HSE06 hybrid DFT predicts that amorphous indium gallium zinc oxide with In:Ga:Zn = 3:2:1 (remark: a learned potential made the glass) has an In weight in the lowest unoccupied state of 31 %, a Ga weight in the lowest unoccupied state of 11 %, a Zn weight in the lowest unoccupied state of 6 % and an O weight in the lowest unoccupied state of 52 %.
r2SCAN meta-GGA gives an O atom (bonded to 1 In, 1 Ga and 2 Zn at 1.83 to 2.12 Å) in a-InGaZnO₄ obtained at a quenching rate of 3 K ps⁻¹ (defect-free, melt-quenched sample 1) (remark: such values missed their lab check; a learned potential made the glass) a ¹⁷O quadrupolar coupling constant C_Q of -2.98 MHz and an asymmetry ηQ of the quadrupole coupling tensor of 0.62.
ωB97M-V/C-PCM//B3LYP-D4 predicts that acid hydrolysis of the Si–O bond in the SiO₂ cluster model SiF₃-OSiF₃ by aqueous H₃O⁺ (3 added explicit waters, c(etchant) = 1 mol/L, along the associative path) (remark: this method missed its lab check; probably too high, as the hydronium must stay beside the bond) has a Gibbs free energy of activation ΔG‡ at 25 °C for the greatest climb from the reactants or any previously reached minimum of 89.1 kJ mol⁻¹ and a log10 of the Eyring rate constant per bond (s⁻¹) at 25 °C and 1 M etchant of -2.8.
r2SCAN+rVV10//rev-vdW-DF2 predicts that CH3N adsorbed on Si-terminated IrSi(011) (axes b < a < c) (remark: the same calculation in rev-vdW-DF2 missed its lab check) has a formation energy relative to CH₄(g), NH₃(g) and H₂(g) of 1.26 eV.
LAK on r2SCAN geometries predicts that a Ga atom (neighbours O at 1.81, 1.84, 2.01 and 2.04 Å; nearest metal Ga at 2.82 Å; 3.49 Å from the defect) at an O vacancy (charge +1; the missing O was bonded to 3 Ga; nearest metals Ga at 1.5 Å, Ga at 1.9 Å, Ga at 2.1 Å, Ga at 3.2 Å and Ga at 3.5 Å) in amorphous In-Ga oxide (In:Ga = 1:5) (remark: a learned potential made the glass; this form is never the stable one in HSE06) has a s-like net spin within the atom's PAW radius of 0.005 electrons, a np↑ − np↓ within the atomic PAW sphere of 0.007 electrons and a nd↑ − nd↓ in the atom's PAW sphere of 0.002 electrons.
PBEsol on rescaled r2SCAN geometries predicts that the V_Ir–H complex in tetragonal iridium dioxide (space group No. 136) (H in 1-fold O coordination) (remark: not checked against measurements) has an interstitial H–vacancy binding energy without zero-point correction (positive = attractive) of 1.83 eV and a H–vacancy binding energy (relative to interstitial H, positive for attraction, with r2SCAN ZPE correction) of 1.87 eV.
B2GP-PLYP-D3(BJ)//ωB97X-D3(BJ) predicts that gaseous Ni(dmap) (name: (1-dimethylamino-2-propoxo)nickel) (remark: not checked against measurements; a ground state's spin is unsure; an electronic state is unsure; spin-contaminated) has a VDE of the anion of 0.64 eV.
LAK + Boltzmann transport with a constant relaxation time gives SrPd5 (space group P6/mmm) (r2SCAN structure) (remark: the same calculation in r2SCAN missed its lab check on Hall coefficients for a constant mean free path; the mean Hall coefficient's sign depends on the scattering that is assumed) an ordinary low-field Hall coefficient RH for B ∥ a at 295 K (negative for electrons) of -1.77 ×10⁻¹⁰ m³/C, an ordinary Hall coefficient R0 in the low-field limit (T = 295 K, H ∥ c, negative for electrons) of 0.712 ×10⁻¹⁰ m³/C and an ordinary Hall effect (OHE) coefficient averaged over orientations at 295 K (weak field, negative for electrons) of -0.940 ×10⁻¹⁰ m³/C.